Simulation summary

According to rev-vdW-DF2, H2Cd2O3 [P-3m1] has an a-axis lattice constant of 3.450 Å, a lattice parameter c of 7.676 Å, a ρ of 5.767 g/cm3 and a mean nearest-neighbour (NN) spacing of 1.559 Å. At the DFT-r2SCAN level, AgAuNiSn [P3m1, trigonal] shows an a-axis lattice constant of 3.173 Å, a lattice parameter c of 8.089 Å, a ρ of 11.36 g/cm3, a mean nearest-neighbour (NN) spacing of 2.640 Å, a shortest Sn–neighbor distance in the first coordination shell of 2.519 Å and a longest Sn–neighbour distance in the first coordination sphere of 2.519 Å.